DFT results

When Ru(i) in diamond cubic Si (charge -1, spin 1/2, about D2d symmetry, nucleus: Si with 4 Si at 2.35 to 2.38 Å and 1 Ru at 2.68 Å, 2.68 Å from the atom with the most spin, mean of 2 alike) is calculated with hybrid DFT (HSE06) (remark: the isotropic part lacks core polarization), the isotropic hyperfine constant a(²⁹Si) is -6.59 MHz and the b(²⁹Si) (A∥ = a + 2b) is -0.26 MHz.